Sr2SnGeSe4 (P2/m) by r2SCAN+rVV10 → electron DOS mass mde 0.31 m₀, Nc at 300 K 4.4e+18 cm^-3, energy difference between the first and second conduction bands 0.87 eV, mh* 0.69 m₀, density of states effective mass of holes 0.70 m₀, VB effective density of states at 300 K 1.5e+19 cm^-3